DFT results

| Formula | Symmetry | Case | Theory | Calculated direct band gap [eV] | measured |
|---|---|---|---|---|---|
| yavapaiite-type BaSnP2O8 | - | - | HSEsol | 5.893 | optical gap = 3.65 eV (UV absorption edge, UV-Vis absorption) |
| Ge3Si2 | R-3m | +2.4% biaxial strain in the (0001) plane | HSEsol | 0.736 | - |